* gas-phase dissociative ionization e⁻ + Et2S → CH3CH2SCH2⁺ + CH3 + 2 e⁻, parent molecule: diethyl sulfide: CCSD(T)//ωB97X-D3(BJ) (remark: not checked against measurements) E_th (thermochemical, 0 K) 10.26 eV
* cubic Al (Fm-3m), Ti_Al–F_Al pair (with F off-center), 108-site cell, d_pair = 4.97 Å, site-to-site distance 3.99 Å, no host neighbors in common, CN(F–Al) = 3: PBEsol on rescaled r2SCAN geometries (remark: the same calculation in r2SCAN missed its lab check on indium's pairs in Cu and Ag; takes r2SCAN's k-mesh correction, which is too large for this functional; may include binding to the vacancy beside F; the interaction reaches far, so further shells and periodic images may matter; may not be converged with the k-mesh) pair binding energy (positive when binding is favorable) 0.109 eV
* Pca2₁ Hf0.5Zr0.5O2 with 9.38% Ni on cation sites, compensated by vacancies on 4.69% of O sites, fully relaxed, one Zr15Hf14Ni3O61 SQS, uniform shift-across (SA) switching path through Pbcm, O passing through the cation planes: LDA (remark: not checked against measurements) energy barrier to polarisation reversal, ΔE_b 135.4 meV per formula unit, relative energy of the reversed state (initial state = 0, dopants not redistributed) 38.1 meV per formula unit
* Ca/Hf co-substituted wurtzite AlN with cation-site fractions of 8.33% Ca and 8.33% Hf, (0001) growth plane, -3% biaxial strain, disorder represented by a single quasi-random Al40Ca4Hf4N48 supercell: r2SCAN+rVV10 (remark: not checked against measurements) longitudinal acoustic velocity along c (open circuit) 9.45 km/s
* the gas-phase dissociation MnBr(CO)5⁺ → MnBr(CO)4⁺ + CO: ωB97M-V//ωB97X-D3(BJ) (remark: not checked against measurements; far from the other functionals; the double hybrid and the other functionals disagree; a ground state's spin is unsure) dissociation energy at 0 K 0.21 eV
* free pair of neutral argon and scandium atoms, pair energy minus the sum of the isolated-atom energies, lowest state found: scalar-relativistic ωB97M-V (remark: not checked against measurements) interaction potential at an internuclear distance of 0.2 Å 7390.4 eV, interaction potential at an internuclear distance of 0.25 Å 4765.4 eV, interaction potential at an internuclear distance of 0.3 Å 3165.0 eV, interaction potential at an internuclear distance of 0.35 Å 2167.5 eV, interaction potential at an internuclear distance of 0.4 Å 1542.2 eV, interaction potential at an internuclear distance of 0.45 Å 1132.8 eV
* a free-standing (001) film of 6 cation layers cut from polar orthorhombic (Pca21) Hf0.5Zr0.5O2, polar axis c, Hf and Zr in alternate planes, with 1 × (O added as a peroxide) on each face per 26 Å² cell, faces named by its polarization as cut: r2SCAN+rVV10 (remark: not checked against measurements; the film left that phase as it relaxed, and what it became depends on the search) excess stress per surface in the direction of the 5.04 Å cell edge (positive values tensile) -0.06 N/m, surface excess stress per side of the slab, at right angles to the 5.04 Å cell axis (negative if compressive) 5.85 N/m, magnitude of the excess shear force per unit length per face along the 5.04 Å cell edge 5.21 N/m
* 4-atom Mo cluster on bare Si0.5Ge0.5(100), with buckled dimers (p(2×2)), no reaction with the surface: HSE06+D3(BJ)//r2SCAN+rVV10 (remark: the same calculation in r2SCAN+rVV10 missed its lab check; may include a change of the surface itself; an atom lies within the surface; a much lower form may have been missed; rests on an intact structure that is metastable against reacting with the surface; the program warned about an electronic state; the heaped form may be barely stable, or a saddle; the flat form isn't level) energy of the heaped or upright form less the flat-lying form 0.57 eV
* wurtzite GaN, (0001) film at -3% biaxial strain, lowest unconstrained path found for polarization reversal in 48 formula units: r2SCAN+rVV10 (remark: not checked against measurements) energy barrier to polarisation reversal, ΔE_b 148.2 meV per formula unit
* O3 on low-cristobalite SiO2(101) with OSiMe3 and OH densities of 2.4 and 2.4 per nm², respectively, molecularly adsorbed at 0.61 per nm²: RPBE-D3//r2SCAN+rVV10 (remark: not checked against measurements; one of several forms of this termination; at best metastable, as a reacted form is lower in r2SCAN+rVV10) binding energy to the surface (negative if bound) -0.23 eV
* Ru(0001) (clean surface), (cyclopentadienyl)tris(dimethylamido)hafnium adsorbed on a full inhibitor layer of iodoethane (bound by EtI → C2H4* + I* + ½ H2; 2.5 per nm²), less one molecule per cell,, 1.57 nm² surface unit cell, gas-phase pressure of 10 Pa: transition-state theory on rev-vdW-DF2//r2SCAN+rVV10 (remark: not checked against measurements; with estimated vibrations) log10 of the equilibrium fractional coverage of the molecular (non-dissociated) precursor state at 250 °C, ignoring its reactions -1.7
* free pair of neutral manganese and antimony atoms, head-on impact, CM-frame energies, lowest electronic state obtained: scalar-relativistic Hartree-Fock (remark: not checked against measurements) r_min at 1000 eV 0.616 Å, r_min at 3000 eV 0.4382 Å
* amorphous 2:1:2 indium-gallium-zinc oxide, In atom (neighbours O at 2.05, 2.07, 2.16 and 2.23 Å; nearest metal Zn at 2.98 Å; 2.13 Å from the defect) with the most spin in its sphere at an O vacancy (charge +1; the missing O was bonded to 1 In, 1 Ga and 1 Zn; nearest metals In at 2.1 Å, Zn at 2.2 Å, Ga at 2.5 Å, Zn at 3.4 Å and Zn at 3.5 Å): LAK on r2SCAN geometries (remark: not checked against measurements; a learned potential made the glass; it may ionize in a larger cell; the isotropic part lacks core polarization; this form is never the stable one in HSE06) A_iso(¹¹⁵In) 2941 MHz, ¹¹⁵In A-tensor principal value (smallest by absolute value) 2855 MHz, intermediate-magnitude principal value of the ¹¹⁵In hyperfine tensor 2859 MHz, ¹¹⁵In A-tensor principal value (largest by absolute value) 3109 MHz
* zinc blende Ga0.75Sc0.25N with Gd on 4.17% of the cation sites, stress-free, one quasi-random Ga34Sc12Gd2N48 cell: r2SCAN+rVV10 volume per cation site 24.61 Å³
* Mo(110) (clean surface), reaction Mo(PhEt)2 → Mo(PhEt)* + PhEt* (Mo(PhEt)2 = bis(ethylbenzene)molybdenum) at a full inhibitor layer of acetylacetone (enol) (bound by Hacac → C5H7O2* + ½ H2; 3.3 per nm²), 1.54 nm² surface unit cell, gas-phase pressure of 10 Pa: transition-state theory on optB88-vdW//r2SCAN+rVV10 (remark: not checked against measurements; a structure isn't fully relaxed; from a constrained structure, not a true saddle; its electronic state is in doubt; the inhibitors move aside, over an unknown barrier; with estimated vibrations) log k (base 10, k in s⁻¹) for the surface reaction from the adsorbed state at 250 °C -70.3
* a free-standing (011) film of 8 cation layers cut from monoclinic (P21/c) HfO2, with 4 H2O taken up on each face per 37 Å² cell: r2SCAN+rVV10 (remark: not checked against measurements; some molecules are loosely bound and turn easily; sensitive to the arrangement of H; the k-mesh can miss a band edge) E_ea relative to the bulk conduction-band edge (mean of both sides) 0.68 eV
* zinc-blende SiC, chlorine in an interstitial position (Cl_i), net charge +1 per defect, number density 1 x 10^20/cm^3, scattering by free charge carriers excluded: PBEsol (partly with r2SCAN force constants) + T-matrix and Boltzmann transport (remark: the same calculation in r2SCAN missed its lab check on dopants that give free carriers; the defect's scattering is probably a little low; may not be converged in the phonon mesh; from a small supercell, whose images affect the defect strongly) lattice thermal conductivity κ_L at 200 K 329 W/m·K, lattice thermal conductivity κ_L at 400 K 168 W/m·K, lattice thermal conductivity κ_L at 600 K 118 W/m·K
* PdAl (P213), (110) surface, outer planes as cut: Pd/Pd/AlPd/Al at depths of 0.0/0.3/1.0/1.7 Å: optB88-vdW//rev-vdW-DF2 (remark: not checked against measurements) surface energy per unit area (at mid-range chemical potentials) 1.9 J/m^2
* sapphire (Al2O3), phosphorus replacing aluminum (P_Al), q = -3, S = 1/2, approximately C1 symmetry: r2SCAN on HSE06 geometries (remark: this charge is never the stable one) summed spin population Σρ(Al) 0.06 electrons, summed spin population Σρ(O) 0.37 electrons, summed spin population Σρ(P) 0.57 electrons
* rhombohedral GaInZnO4 (R3m), arsenic replacing zinc (As_Zn), modeled as ordered, 1 x 10^20 defects per cm^3 of charge +1, ignoring phonon scattering by free carriers, mean over all directions: PBEsol (partly with r2SCAN force constants) + T-matrix and Boltzmann transport (remark: the same calculation in r2SCAN missed its lab check on dopants that give free carriers; the defect's scattering is probably a little low; the real, disordered material conducts heat much less well; rough, as it relaxed to another structure than r2SCAN's; that move may be an artifact of one k-point) phonon thermal conductivity k_ph at 300 K for a Casimir length of 20 nm 4.44 W/m·K, phonon thermal conductivity k_ph at 300 K for a Casimir length of 100 nm 6.65 W/m·K, phonon thermal conductivity k_ph at 300 K for a Casimir length of 1000 nm 9.74 W/m·K
* SiH3CH3/t-WSi2(112) (Si-terminated): rev-vdW-DF2 (remark: this method missed its lab check) ΔE_ads (negative for stable adsorption) -0.31 eV, reaction energy to form it from the gases CH4, SiH4 and H2 -0.07 eV
* gaseous SbO2(OH)⁻, doublet, anion of: hydroxodioxoantimony: ωB97X-D3(BJ) maximum integrated Hirshfeld spin density on one terminal O atom directly bound to the central Sb 0.34, integrated spin density on the OH ligand (Hirshfeld partitioning) 0.05
* orthorhombic ReY2C2 (Pnma), r2SCAN-optimized geometry with lattice parameters b < a < c: r2SCAN + SOC areal ballistic conductance for transport normal to the (001) plane 0.214 ×10¹⁵ S/m², areal ballistic conductance for transport normal to the (100) plane 0.308 ×10¹⁵ S/m², areal ballistic conductance for transport normal to the (010) plane 0.222 ×10¹⁵ S/m², areal ballistic conductance for transport normal to the (110) plane 0.281 ×10¹⁵ S/m², areal ballistic conductance for transport normal to the (101) plane 0.275 ×10¹⁵ S/m², areal ballistic conductance for transport normal to the (011) plane 0.248 ×10¹⁵ S/m²
* Si (Fd-3m), interstitial O at the perfect screw dislocation, Burgers vector 1/2⟨110⟩, line along ⟨110⟩, core structure: glide set, reconstructed with a double period, one defect per 15.4 Å of line: r²SCAN nearest-neighbor distance of O at the dislocation core, charge state 0 1.67 Å, Löwdin charge on O at the dislocation core in charge state 0 -0.79 e, core-centre distance of the minimum-energy site, charge 0 0.4 Å, excess Voronoi volume, in the undecorated dislocation core, of the lowest-energy site for defect charge 0 2.9 %
* tungsten-doped β-Ga2O3 (C2/m) at a doping level of 9.5×10²⁰ cm⁻³ (2.5% of the gallium sites), periodically repeated neutral dopants, site with 6 O neighbors, r2SCAN lattice constants of the pristine host, no SOC: r²SCAN (remark: not checked against measurements; dopant states pin the Fermi level, so the carrier count is an estimate) electron–dopant coupling strength (RMS matrix element × cell volume, Δk = 0.67 Å⁻¹, 1.19 eV from the CB edge) 26 eV Å³
* gaseous GaC8H18NO in the saturated vapor over solid Ga2(C6H12NO)2(Me)4 (C6H12NO has SMILES CC([O-])=NC(C)(C)C), molecular crystal, space group P-1, hypothetical packing copied from the Al analogue: r2SCAN+rVV10//rev-vdW-DF2 (remark: the same calculation in rev-vdW-DF2 missed its lab check on differences between like compounds; melting and decomposition are ignored; a free molecule has an imaginary mode) mol. frac. at temp. where VP is 1 Torr 1
* homogeneous gas reaction in which InCl3 and SiH2Cl2 swap ligands to yield InHCl2 and SiHCl3: PBE0-D3(BJ)//ωB97X-D3(BJ) (remark: not checked against measurements) enthalpy change of the reaction at 298 K -6.9 kJ/mol
* the aqueous oxidation of the Si-Si bond of SiH-Si at a corner of a ten-atom cage cut from silicon and capped with H, as on a (111) face (a cluster model of silicon) by H2O2, 3 further explicit waters, etchant at 1 mol/L, one-step oxidation: ωB97M-V/SMD//B3LYP-D4 (remark: this method missed its lab check) G(reactant complex) − G(separated reactants) at 25 °C 29.7 kJ/mol, Gibbs energy of the transition state relative to the separated reactants (2 Si-O bonds form, Si-Si breaks and O-O breaks, 25 °C) 120.9 kJ/mol, Gibbs energy ΔG of the post-reactive complex relative to the reactants at infinite separation (25 °C) -438.7 kJ/mol
* bare zinc-blende ZnS(110), surface Zn atom (bonded to 4 S; 2.0 Å below the surface's top heavy atom; one of 6 alike): r2SCAN ΔSCF on r2SCAN+rVV10 geometries (remark: its lab check passed, but had no case like this) Zn 2p3/2 core-level shift with respect to the substrate line -0.04 eV, initial-state contribution to the substrate-referenced zinc 2p3/2 binding-energy shift -0.11 eV, final-state component of the Zn 2p3/2 CLS (referenced to the substrate line) 0.07 eV
* TiCl2_ads → TiCl_ads + Cl_ads on silicon-terminated TiSi2(111) with the C54 structure: optB88-vdW//rev-vdW-DF2 (remark: the same calculation in rev-vdW-DF2 missed its lab check) activation energy (E_a) relative to the adsorbed reactant state 0.43 eV
* wurtzite ZnS alloyed with Ca at 16.7% of the cation sites, cell and ions relaxed to zero stress, one Zn40Ca8S48 SQS cell, single ferroelectric domain: r2SCAN+rVV10 clamped-ion elastic stiffness C33 157 GPa
* 2H-WSe2, carbon replacing tungsten (C_W): DD-RSH-CAM ZPL energy for electron capture by the 0 charge state 0.85 eV, reorganisation energy λ for electron capture by a centre of charge 0 0.07 eV, photoluminescence peak energy for radiative recombination of a conduction-band electron with the defect in charge state 0 0.78 eV, free-to-bound emission linewidth at 300 K (electron capture in charge state 0) 0.14 eV